Simulation summary

Calculations on a Zn atom (bonded to 3 O and 1 H; to 4 O without the defect; 1.72 Å from the defect) at an O vacancy holding two H (charge +2; as one H on metal and a hydroxyl; the missing O was bonded to 1 Ga and 3 Zn; nearest metals Zn at 1.8 Å, Zn at 1.9 Å, Zn at 2.7 Å, Ga at 3.1 Å and In at 3.4 Å) in amorphous form of InGaZnO4 with DFT (r2SCAN) (remark: not checked against measurements; a learned potential made the glass; without the cell's charged background, about 0.2 eV higher per unit of positive charge; with the core hole its sign may differ) yield an initial-state Zn 1s binding-energy shift (relative to its element's mean in the defect-free film) of 0.84 eV and an initial-state Zn 1s binding-energy shift (relative to the same atom without the defect) of 0.70 eV. With r²SCAN ΔSCF on r²SCAN+rVV10 geometries, we obtain for a surface O atom (bonded to H and Si, and to B of the adsorbate; donating an H bond to O; level with the adsorbate-free surface's top heavy atom) beside intact adsorbed BF3 on α-cristobalite SiO2 (101) with silanol number α_OH = 4.9 nm⁻² (single silanols) (coverage 0.61 per nm²) (remark: its lab check passed, but had no case like this) a core-level O 1s binding energy (from the vacuum level of the adsorbate-free surface, calibrated to one measured line) of 540.22 eV, a core-level O 1s binding-energy shift (relative to the substrate's own line) of 2.25 eV, an initial-state part of the O 1s shift (relative to the substrate's own line) of 1.78 eV and a final-state (screening) part of the O 1s shift (relative to the substrate's own line) of 0.47 eV. Calculations on a substrate-free HfO2 film with a thickness of 3 cation layers, cut parallel to the (111) plane of the polar Pca21 crystal (polar axis c, with 4 H2O taken up on each face and 1 × (H⁺ taken off on the positive face and H⁺ added on the negative face) per 45 Å² cell) with one-shot HSE06 on r²SCAN+rVV10 orbitals and geometries (remark: not checked against measurements; some molecules are loosely bound and turn easily; sensitive to the arrangement of H) yield a change in ionisation energy from the bare film (from the bulk band edge, mean of both faces) of -1.66 eV. Calculations on O at the coincidence interface of Cu(111) with N-terminated TiN(111) (most stable site, one solute atom per 0.66 nm², matched at 4:3 surface cells, rotated by 30°, TiN strained by -2.4% and -2.4%) with DFT (r2SCAN) (remark: an idealized interface, with no sites tried inside the TiN) yield a shortest O-Cu distance from the solute of 1.91 Å, a Bader charge of the O solute of -1.04 e and a Voronoi volume of the O solute of 10.4 Å³. With r²SCAN+rVV10, we obtain for the reaction S (adatom) + Si (top layer) → S (top layer) + Si (adatom) (an adatom's exchange into the top layer) on clean Si(001)-2×1 at an in-plane strain of −3.0% (2.22 nm² cell) (remark: not checked against measurements) an activation barrier of 1.58 eV, a reverse barrier of 0.82 eV and an overall barrier (largest rise from any state to a later one) of 1.58 eV. With ωB97X-D3(BJ), we obtain for the gas-phase conversion of WCl5 to W(HCOO)Cl4 via protonolysis by HCOOH with release of HCl a W-Cl distance (reacting bond in the first reactant) of 2.30 Å, a W-Cl Mayer bond order (reacting bond in the first reactant) of 1.10, a Hirshfeld charge on the W in the first reactant of 0.51 e, a H-O distance (reacting bond in the second reactant) of 0.97 Å and a H-O Mayer bond order (reacting bond in the second reactant) of 0.95. Calculations on the reaction MoCl5* + B* → MoCl4* + BCl* on Mo(110) precovered with 23.2 B per nm² (1.12 nm² cell) with RPBE//rev-vdW-DF2 (remark: an adsorbed state may be short-lived; the barrier may be too low, as DFT didn't follow the whole path; DFT didn't follow the whole path) yield a reverse activation barrier from the separately adsorbed products of 2.95 eV. With r²SCAN with HSE06 band edges, we obtain for C on O's site in α-Al2O3 in R-3c a zero phonon line (electron capture at charge 0) of 4.18 eV, a relaxation energy (electron capture at charge 0) of 1.34 eV, a mean phonon energy (electron capture at charge 0) of 82 meV, a lower bound on the Huang Rhys factor (electron capture at charge 0) of 16.3, a classical barrier to nonradiative capture (electron capture at charge 0) of 1.51 eV and an emission width at 300 K (electron capture at charge 0) of 0.81 eV. Calculations on initially bare rutile TiO2(110), after adsorbing 5.2 HCl per nm² (1.15 nm² cell) with r²SCAN+rVV10 (remark: a rebuilt layer, which a real surface needn't reach; sensitive to the slab's thickness) yield a number of broken back bonds in the cell of 4. Calculations on anatase TiO2 co-doped with 1 Mg on Ti and 2 F on O sites per 16 formula units (lowest arrangement found, stress-free, space group C2, the ideal anatase cell's axes a ≤ b) with PBEsol on r²SCAN+rVV10 geometries (remark: not checked against measurements) yield a mean Born effective charge of Mg along a of 2.29 e, a mean Born effective charge of Mg along b of 2.29 e, a mean Born effective charge of Mg along c of 2.60 e, a mean Born effective charge of Ti along a of 6.34 e, a mean Born effective charge of Ti along b of 6.34 e and a mean Born effective charge of Ti along c of 5.45 e. Calculations on the reaction HfCl4 → HfCl3* + Cl* at a full inhibitor layer of trimethylamine (bound by NMe3 → C3H8N* + ½ H2; 3.4 per nm²) on clean W(110) (1.48 nm² cell, gas at 10 Pa) with transition-state theory on rev-vdW-DF2//r²SCAN+rVV10 (remark: not checked against measurements; from a constrained structure, not a true saddle; the inhibitors move aside, over an unknown barrier; the top may be a constrained point on the way into the layer; with estimated vibrations) yield a Arrhenius activation energy of the reaction from the adsorbed state (250 °C) of 0.36 eV, a log10 of the rate constant of the reaction from the adsorbed state in s⁻¹ (250 °C) of 8.7, a log10 of the reverse rate constant in s⁻¹ (250 °C) of 6.3 and a log10 of the forward rate per site in s⁻¹, ignoring the reverse reaction (250 °C) of -0.8. Calculations on an N atom (bonded to N) of intact adsorbed N2 on O-covered Ir(111) (0.25 ML, fcc sites, 2×2) (coverage 0.98 per nm²) with PBEsol ΔSCF on r²SCAN+rVV10 geometries yield a core-level N 1s binding energy (from the Fermi level, calibrated to one measured line) of 398.96 eV.